Simulation summary

Crystal & Symmetry & System & Functional & Remark & WF [eV] \\
\hline
Bi2LaY & R-3m & (11-20) surface plane, 6.8 Å film & r2SCAN & - & 3.62 \\
BaCoSi2 & - & (100) film, about 10 Å thick (on the ordered crystal's own axes), with Sr for the outermost Ba & r2SCAN & - & 3.37 \\
Au2Al & - & (110) film, about 8 Å thick, with Mg for the outermost Al & HSE06 & doubtful & 4.18 \\
CoCuNi2 & P4/mmm & (110) surface plane, 5.2 Å film & HSE12s & doubtful: the run may have ended in a false, metastable or unconverged electronic or spin state & 4.16 \\
UPtSn & P-62m & (10-10) surface, 12.6 Å film & PBEsol & - & 3.40 \\
ZrCo2P2 & P-3m1 & (11-20) surface, 7.3 Å film & HSE06 & - & 4.33 \\
MoPd7 & I4/mmm & (100) surface plane, 5.8 Å film & r2SCAN & - & 4.80 \\
GeSbTe3 & - & As dopant on a Ge site in a sheet, 25% As & PBEsol & doubtful & 4.80 \\